Simulation summary

Crystal & System & Theory & Remark & Sensitivity of the defect formation energy to biaxial tensile strain in the (001) plane, charge state -1, electron chemical potential at the VBM [meV/%] & Lowest slope of formation energy vs. tensile strain among defect orientations, uniaxial stress along [100], charge -1, Fermi level at the valence band maximum [meV/%] & Maximum strain derivative of the defect formation energy over orientations, uniaxial tension along [100], charge state -1, Fermi level at the VBM [meV/%] \\
\hline
alpha-alumina & pair made of Mg at the Al position and Zr at the Al position (Mg_Al–Zr_Al), minimum-energy configuration at every charge state & HSE06 & the supercell may bias an open shell's anisotropy; not checked against measurements & -538 & -205 & -174 \\